Calculated properties

Ti₅In₆ (Immm, orthorhombic), neutral titanium-site vacancy (V_Ti) (site 2 of 3), 33-atom supercell, Ti-rich conditions
functional: DFT-LDA
remark: doubtful: it includes the strain energy of another functional's geometry
defect formation energy: -0.25 eV

WCoPt2 (I4/mmm), (100) surface, 3.8 Å film
functional: BEEF-vdW
remark: doubtful: it includes the strain energy of another functional's geometry
surface formation energy: 2.29 J/m²

NiHfP₂ (P4/nmm, tetragonal)
functional: DFT (r2SCAN)
unit-cell parameter a: 3.580 angstrom
unit-cell edge length c: 8.827 angstrom

Fe3CoNi8 (Cmmm), neutral Fe-on-Ni antisite (site 1 of 3), 24-atom cell
functional: DFT (PBEsol)
net spin magnetization integrated over the cell: 31.59 μB
highest spin moment of any atom: 2.789 μB
density of states within about 0.4 eV of the Fermi energy: 0.844 states/eV per atom
degree of spin polarisation around E_F: -52.52 %

In3Al2Sb5 (R3m), (11-20) surface, 9.0 Å film
functional: TASK
ionisation energy: 4.91 eV

Zr6MnSnPb (P-6)
functional: hybrid DFT (HSE06)
formation energy per atom: -0.13 eV/atom

Y₃Al₂ (P4/mbm, tetragonal), neutral hydrogen at an interstitial site (Hᵢ), 30-atom supercell, Al-rich conditions
functional: vdW-DF2
remark: doubtful: it includes the strain energy of another functional's geometry
defect formation energy: -1.04 eV

Ir₃CoSi₂ (Pmc2₁, orthorhombic), (110) surface plane, film thickness 10.4 Å
functional: DFT (r2SCAN)
remark: doubtful: it includes the strain energy of another functional's geometry
surface formation energy: 2.30 J/m²

HfZr2CN2 (I4/mmm), (110) surface, 9.1 Å film
functional: DFT (PBEsol)
density of states within about 0.2 eV of the Fermi energy: 0.219 states/eV per atom

AgAuPdSn (P3m1, trigonal), (112̄0) surface plane, film thickness 4.6 Å
functional: TM
remark: doubtful: it includes the strain energy of another functional's geometry
surface formation energy: 1.12 J/m²

LuAl3C3 (P63/mmc)
functional: SCAN+rVV10
calculated largest eigenvalue gap in the neighborhood of the Fermi level: 0.200 eV
calculated energy gap between occupied and unoccupied states: 0.200 eV

K₃CrH₆ (Fm3̄m, cubic), (110) surface plane, film thickness 11.9 Å
functional: HSE12s
ionisation energy: 5.30 eV

NaN3 (R-3m), (10-10) surface, 6.3 Å film
functional: hybrid DFT (HSE06)
electron affinity: 2.29 eV

TaFeSi (Pnma), (100) surface, 6.1 Å film
functional: DFT (PBEsol)
density of states within about 0.2 eV of the Fermi energy: 0.924 states/eV per atom
degree of spin polarisation around E_F: -21.93 %
highest spin moment of any atom: 0.954 μB

CaRhBi₂ (P4/nmm, tetragonal), cadmium dopant on a bismuth site (Cd_Bi) (8-fold site), site fraction 1/16
functional: DFT (PBEsol)
density of states within about 0.4 eV of the Fermi energy: 0.576 states/eV per atom

InGa₇As₃Sb₅ (Pm, monoclinic), neutral arsenic-site vacancy (V_As) (site 2 of 3), cell size N_atoms = 32
functional: hybrid DFT (HSE06)
calculated energy gap between occupied and unoccupied states: 0.000 eV

SrCa₈Mg₄ (C2/m, monoclinic), hafnium dopant on a calcium site (Hf_Ca) (14-fold site), site fraction 1/16
functional: DFT (r2SCAN)
density of states within about 0.4 eV of the Fermi energy: 1.017 states/eV per atom

ScCuGa2 (P4/mmm), Hf substituting for Sc, 1 in 8
functional: BEEF-vdW
remark: doubtful: it includes the strain energy of another functional's geometry
substitution energy E_sub: 0.19 eV

beta1-Cu3Al (Fm-3m), Ge substituting for Al, 1 in 8
functional: hybrid DFT (HSE06)
remark: doubtful
substitution energy E_sub: 0.75 eV

EuHCl (P4/nmm, tetragonal)
functional: DFT (PBEsol)
magnetic moment per atom: 2.33 μB/atom

Ba3SrPd2Au (R3m)
functional: PET-OMAD-S (machine-learned potential)
formation energy per atom: -0.44 eV/atom

K₂YScTe₄ (P2/m, monoclinic), iodine dopant on a tellurium site (I_Te) (next to 3 K, 1 Sc and 2 Y), site fraction 1/16
functional: optB88-vdW
remark: doubtful: it includes the strain energy of another functional's geometry
substitution energy E_sub: -0.04 eV

Ti₆VMoC₆N₂ (Pm, monoclinic)
functional: DFT-LDA
density of states within about 0.4 eV of the Fermi energy: 0.359 states/eV per atom

YScIn₂N₄ (P4mm, tetragonal), tin dopant on an indium site (Sn_In) (site 1 of 2), site fraction 1/8
functional: BLYP
calculated largest eigenvalue gap in the neighborhood of the Fermi level: 0.643 eV
calculated energy gap between occupied and unoccupied states: 0.000 eV

TiIr (Cmcm, orthorhombic), (010) surface plane, film thickness 4.1 Å
functional: DFT (r2SCAN)
calculated energy gap: 0.00 eV
measured: bulk TiIr (phase not stated): band gap 0 eV (a metal, no gap)

MnFe2Co4Pd2 (P3m1)
functional: MS-PBEl
density of states within about 0.4 eV of the Fermi energy: 0.770 states/eV per atom
degree of spin polarisation around E_F: -53.27 %
highest spin moment of any atom: 3.447 μB

Cr₇Ge (Im3̄m, cubic), distant pair
functional: PBEsol+DMFT
maximum long-time d-shell magnetic moment in the paramagnetic phase: 0.516 μB
maximum short-time (τ = 0) d-shell moment: 2.028 μB

Ti8FeCo3In4 (P1)
functional: PET-OMat-S (machine-learned potential)
compression modulus: 98 GPa

Ca₃Al₄Sn₂ (P31m, trigonal), gallium dopant on a tin site (Ga_Sn), site fraction 1/6
functional: DFT (r2SCAN)
unit-cell parameter a: 7.248 angstrom
unit-cell edge length c: 4.634 angstrom
⟨d⟩ from the doped site to its 9 NNs: 3.003 angstrom
volumetric strain based on volume per atom: -1.473 %

LaYBiTe (R3m, rhombohedral)
functional: PET-MAD-S 1.6 (machine-learned potential)
remark: without LO-TO splitting
ω_max(Γ): 141 1/cm

CaY₃Si₈ (P4̄m2, tetragonal), neutral silicon-site vacancy (V_Si) (site 1 of 4), cell size N_atoms = 24
functional: DFT (r2SCAN)
density of states within about 0.4 eV of the Fermi energy: 0.302 states/eV per atom

Ru2CoPtAl4 (Cmmm), neutral Ru-on-Pt antisite, 32-atom cell, from the pure elements
functional: PET-OMat-S (machine-learned potential)
defect formation energy: 1.02 eV